Simulation summary

TbRuGa3 in Pm-3m, V_Ru^{0} center, calculated in a cell of 30 atoms
functional: PBEsol
average outward breathing displacement of the defect's nearest neighbours: -0.015 Å
largest displacement magnitude among host-lattice atoms: 0.042 Å

Cu2ZnO4 in R3m, neutral O vacancy (site 2 of 4), 28-atom cell
functional: r²SCAN
average outward breathing displacement of the defect's nearest neighbours: 0.166 Å
largest displacement magnitude among host-lattice atoms: 0.468 Å

In3Al3P2Sb4 in P1, V_P^{0} center (next to 3 Al and 1 In), calculated in a cell of 24 atoms
functional: r²SCAN
average outward breathing displacement of the defect's nearest neighbours: -0.128 Å
largest displacement magnitude among host-lattice atoms: 1.005 Å

Sc3AsTe3 in P21/m, neutral Sc vacancy (next to 1 As and 5 Te), 28-atom cell
functional: r²SCAN
average outward breathing displacement of the defect's nearest neighbours: -0.045 Å
largest displacement magnitude among host-lattice atoms: 0.130 Å

SnSiGe2 in Pm, Ge_Sn^{0} center (next to 3 Ge and 1 Sn), calculated in a cell of 32 atoms
functional: r²SCAN
average outward breathing displacement of the defect's nearest neighbours: -0.131 Å
largest displacement magnitude among host-lattice atoms: 0.133 Å

LaFeSi2 in P2_1/m, Fe_Si^{0} center (3-fold site), calculated in a cell of 32 atoms
functional: r²SCAN
remark: doubtful
average outward breathing displacement of the defect's nearest neighbours: -0.051 Å
largest displacement magnitude among host-lattice atoms: 0.107 Å

Hf4MoC3N2 in R-3m, V_C^{0} center (next to 3 Hf and 3 Mo), calculated in a cell of 30 atoms
functional: r²SCAN
average outward breathing displacement of the defect's nearest neighbours: 0.065 Å
largest displacement magnitude among host-lattice atoms: 0.066 Å

Mg2Cd3ZnSe6 in Cm, neutral Mg vacancy (site 1 of 2), 36-atom cell
functional: r²SCAN
average outward breathing displacement of the defect's nearest neighbours: -0.055 Å
largest displacement magnitude among host-lattice atoms: 0.129 Å

PdMoP2 in P6_3/mmc, Pd_Mo^{0} center, calculated in a cell of 32 atoms
functional: r²SCAN
average outward breathing displacement of the defect's nearest neighbours: -0.006 Å
largest displacement magnitude among host-lattice atoms: 0.166 Å

Ga4Al4AsSb7 in P1, neutral As-on-Ga antisite (site 1 of 4), 32-atom cell
functional: r²SCAN
average outward breathing displacement of the defect's nearest neighbours: 0.116 Å
largest displacement magnitude among host-lattice atoms: 0.179 Å

Ru2Rh3CoAl6 in I4/mmm, Ru_Rh^{0} center (site 2 of 2), calculated in a cell of 24 atoms
functional: r²SCAN
average outward breathing displacement of the defect's nearest neighbours: -0.024 Å
largest displacement magnitude among host-lattice atoms: 0.026 Å

Ba2Ga3Al4Ge in P-4m2, Ga_Al^{0} center (site 3 of 3), calculated in a cell of 40 atoms
functional: r²SCAN
average outward breathing displacement of the defect's nearest neighbours: -0.006 Å
largest displacement magnitude among host-lattice atoms: 0.029 Å

In5Ga3Sb8 in P1, neutral Sb vacancy (site 8 of 8), 32-atom cell
functional: r²SCAN
average outward breathing displacement of the defect's nearest neighbours: -0.680 Å
largest displacement magnitude among host-lattice atoms: 3.102 Å

La2AgAu3Sn4 in P-4m2, neutral La vacancy, 30-atom cell
functional: r²SCAN
average outward breathing displacement of the defect's nearest neighbours: 0.006 Å
largest displacement magnitude among host-lattice atoms: 0.180 Å

Ti6NO in R-3, V_Ti^{0} center, calculated in a cell of 32 atoms
functional: r²SCAN
average outward breathing displacement of the defect's nearest neighbours: -0.008 Å
largest displacement magnitude among host-lattice atoms: 0.117 Å

Sc5Ga2Si in Fmmm, Sc_Ga^{0} center, calculated in a cell of 32 atoms
functional: r²SCAN
average outward breathing displacement of the defect's nearest neighbours: 0.095 Å
largest displacement magnitude among host-lattice atoms: 0.205 Å

MgPd4Zn2Ga in P4/mmm, V_Zn^{0} center (next to 4 Ga and 8 Pd), calculated in a cell of 32 atoms
functional: r²SCAN
average outward breathing displacement of the defect's nearest neighbours: -0.036 Å
largest displacement magnitude among host-lattice atoms: 0.076 Å

HfRhPtZn in I-4m2, Pt_Zn^{0} center, calculated in a cell of 32 atoms
functional: r²SCAN
average outward breathing displacement of the defect's nearest neighbours: 0.011 Å
largest displacement magnitude among host-lattice atoms: 0.102 Å

CdZnSiO4 in Cm, V_Cd^{0} center (6-fold site), calculated in a cell of 28 atoms
functional: PBEsol
average outward breathing displacement of the defect's nearest neighbours: 0.052 Å
largest displacement magnitude among host-lattice atoms: 1.308 Å

CdZnSn2As4 in I-4, V_Zn^{0} center, calculated in a cell of 40 atoms
functional: r²SCAN
average outward breathing displacement of the defect's nearest neighbours: -0.225 Å
largest displacement magnitude among host-lattice atoms: 0.236 Å

Pd4GaAl3 in R3, V_Pd^{0} center (13-fold site), calculated in a cell of 32 atoms
functional: r²SCAN
average outward breathing displacement of the defect's nearest neighbours: -0.040 Å
largest displacement magnitude among host-lattice atoms: 0.131 Å

In5AlAs2Sb4 in P1, As_Sb^{0} center (site 4 of 4), calculated in a cell of 36 atoms
functional: r²SCAN
average outward breathing displacement of the defect's nearest neighbours: -0.145 Å
largest displacement magnitude among host-lattice atoms: 0.160 Å

Hf2GeSiO8 in C2, V_Hf^{0} center (site 1 of 2), calculated in a cell of 24 atoms
functional: r²SCAN
average outward breathing displacement of the defect's nearest neighbours: 0.196 Å
largest displacement magnitude among host-lattice atoms: 0.486 Å

FeAl5 in I4/mcm, V_Fe^{0} center, calculated in a cell of 24 atoms
functional: r²SCAN
average outward breathing displacement of the defect's nearest neighbours: 0.047 Å
largest displacement magnitude among host-lattice atoms: 0.076 Å